DFT results

At the r2SCAN+rVV10 level, YMo6Te8 (R-3) shows a cell volume per atom of 24.4 Å³ per atom.
According to r2SCAN with HSE06 band edges, interstitial Ga in Pr4Ga2O9 (P21/c) (remark: further charges may be stable; 4f levels left out) has a (+3/+1) CTL above the VBM of 2.75 eV and a (+3/+1) CTL below the CBM of 2.40 eV.
At the r2SCAN level, Yb2MgS4(110) (Fd-3m) (terminated by YbMgS2 over YbS2, from the bulk band edges) shows a conduction band minimum below the vacuum level of 5.77 eV.
According to r2SCAN with HSE06 band edges, O vacancy in Ca2MgWO6 (P21/c) (site 4e at 0.26 0.72 0.45, in the growth that favours it most) (remark: further charges may be stable) has a defect formation energy at the valence band maximum (q = +2) of -5.10 eV, a defect formation energy at the valence band maximum (q = +1) of -1.45 eV and a defect formation energy at the valence band maximum (q = 0) of 2.79 eV.